First-principles data

ordered Ba₀.₅Ca₀.₅Zn (P4/mmm)
functional: r²SCAN
volume: 28.9 Å³ per atom